DFT results

According to Boltzmann equation in the hybrid HSE06, orthorhombic VMgO3 [Cmcm, no. 63] (remark: without scattering by spins) has a ratio of the best direction's lattice thermal conductivity to the worst's at 600 K by the Boltzmann equation in HSE06 of 1.35, a lattice thermal conductivity in its worst direction at 600 K by the Boltzmann equation in HSE06 of 5.48 W/(m K) and a mean lattice thermal conductivity in HSE06 at 600 K of 6.6 W/(m K).